First-principles data

| formula | space group | case | theory | remark | ΔEf [eV] |
|---|---|---|---|---|---|
| TaNiGa | No. 216 | Vac_Ni^{0} center, 24-site supercell, all Δμ = 0 relative to the elemental phases | r2SCAN | - | 2.92 |
| YbRu2P2 | No. 139 | Vac_P^{0} center, 25-site supercell, all Δμ = 0 relative to the elemental phases | MS-B86bl | doubtful: it includes the strain energy of another functional's geometry | 4.52 |
| InGa4AlSb6 | No. 6 | Vac_Ga^{0} center (site 2 of 4), 24-site supercell, all Δμ = 0 relative to the elemental phases | r²SCAN+D4 | doubtful: it includes the strain energy of another functional's geometry | 2.46 |
| Hf5In | No. 123 | He_i^{0} center, supercell size: 24 atoms, chemical potential limit: In-rich | r2SCAN | - | 2.41 |
| RbLiCrO4 | No. 159 | Vac_Rb^{0} center, 42-site supercell, all Δμ = 0 relative to the elemental phases | r2SCAN | - | 5.96 |
| La8Ru3Pt2 | No. 2 | La_Ru^{0} center (7-fold site), 26-site supercell, all Δμ = 0 relative to the elemental phases | optB88-vdW | doubtful: it includes the strain energy of another functional's geometry | 0.88 |
| PtPdSi | No. 8 | Vac_Pt^{0} center (4-fold site), 27-site supercell, all Δμ = 0 relative to the elemental phases | r2SCAN | doubtful: it includes the strain energy of another functional's geometry | 1.02 |
| Ga3Al3As4Sb2 | No. 156 | Ga_Al^{0} center (site 3 of 3), 48-site supercell, all Δμ = 0 relative to the elemental phases | r2SCAN | doubtful: it includes the strain energy of another functional's geometry | 0.10 |
| ReSSe | No. 119 | H_i^{0} center, 24-site supercell, all Δμ = 0 relative to the elemental phases | HSE06 | doubtful: it includes the strain energy of another functional's geometry | 1.31 |
| NbTi2Si3C6 | No. 156 | Nb_Si^{0} center (site 1 of 3), 48-site supercell, all Δμ = 0 relative to the elemental phases | PBEsol | - | 0.75 |
| In4Al4P5Sb3 | Pm | neutral P-on-Sb antisite (next to 1 Al and 3 In), 64-atom cell, from the pure elements | PET-OMat-S+D3(BJ) (machine-learned potential) | - | -0.68 |
| InGa3P3As | No. 8 | P_Ga^{0} center (site 1 of 4), 32-site supercell, all Δμ = 0 relative to the elemental phases | r2SCAN | - | 3.00 |
| Ta2NbB6 | No. 162 | Vac_Ta^{0} center, 27-site supercell, all Δμ = 0 relative to the elemental phases | LDA | doubtful: it includes the strain energy of another functional's geometry | 1.80 |
| Mn | Cmcm | neutral H interstitial, 24-atom cell, from the pure elements | PBEsol | - | -0.26 |
| PtS2 | No. 227 | Vac_S^{0} center, supercell size: 24 atoms, chemical potential limit: S-rich | TPSS | doubtful: it includes the strain energy of another functional's geometry | 1.73 |
| Ag3Te | No. 221 | Vac_Ag^{0} center, supercell size: 32 atoms, chemical potential limit: Ag-rich | HSE06 | doubtful: it includes the strain energy of another functional's geometry | 0.10 |
| ordered Mg2Si0.25Ge0.75 | No. 221 | Vac_Ge^{0} center, 24-site supercell, all Δμ = 0 relative to the elemental phases | r2SCAN | - | 2.88 |
| Y2Cu2P3 | No. 2 | P_Cu^{0} center (site 2 of 2), 28-site supercell, all Δμ = 0 relative to the elemental phases | r2SCAN | - | 2.50 |
| ordered HfS1.25Te0.75 | No. 6 | Vac_S^{0} center (site 1 of 5), 24-site supercell, all Δμ = 0 relative to the elemental phases | TM | doubtful: it includes the strain energy of another functional's geometry | 4.38 |
| BiSBr | No. 11 | Vac_S^{0} center, 24-site supercell, all Δμ = 0 relative to the elemental phases | HSE06+D3(BJ) | doubtful: it includes the strain energy of another functional's geometry | 1.84 |
| LaHfCo10 | No. 47 | La_i^{0} center, 24-site supercell, all Δμ = 0 relative to the elemental phases | r²SCAN+rVV10 | doubtful: it includes the strain energy of another functional's geometry | 4.09 |
| W5MoN6 | P3m1 | neutral W vacancy (site 5 of 5), 48-atom cell, from the pure elements | MACE-MPA-0 (machine-learned potential) | - | 1.31 |
| Mg3La4 | P2/m | neutral La vacancy (15-fold site), 28-atom cell, Mg-rich | r2SCAN | doubtful: it includes the strain energy of another functional's geometry | 1.44 |
| In3Al4As5Sb2 | No. 8 | Al_Sb^{0} center (next to 3 Al and 1 In), 42-site supercell, all Δμ = 0 relative to the elemental phases | PBEsol | doubtful | 2.20 |
| full-Heusler VRu2Ga | - | neutral vanadium-on-Ga antisite, 32-site supercell, all Δμ = 0 relative to the elemental phases | PBEsol | - | 0.51 |
| Ta3Cr8Ga | No. 156 | Vac_Cr^{0} center (site 1 of 4), 36-site supercell, all Δμ = 0 relative to the elemental phases | PBEsol | - | 3.09 |
| Ca2ScPt7P3 | No. 119 | Vac_Pt^{0} center (site 3 of 4), 26-site supercell, all Δμ = 0 relative to the elemental phases | SevenNet-l3i5 (machine-learned potential) | - | 1.22 |
| Co7NiB8 | No. 6 | Vac_B^{0} center (site 3 of 8), 32-site supercell, all Δμ = 0 relative to the elemental phases | r2SCAN | - | 1.18 |
| Sr2Al7Si | No. 115 | Sr_i^{0} center, 40-site supercell, all Δμ = 0 relative to the elemental phases | PBEsol | - | 3.48 |
| CaIrSn | P31m | neutral Ir vacancy (next to 6 Ca and 3 Sn), 27-atom cell, from the pure elements | BEEF-vdW | doubtful: it includes the strain energy of another functional's geometry | 0.57 |
| In2NAs | No. 1 | As_i^{0} center, 24-site supercell, all Δμ = 0 relative to the elemental phases | r²SCAN+D4 | doubtful | 2.46 |
| Ti3AuAl2 | No. 123 | Ti_Au^{0} center, 24-site supercell, all Δμ = 0 relative to the elemental phases | r2SCAN | - | 1.17 |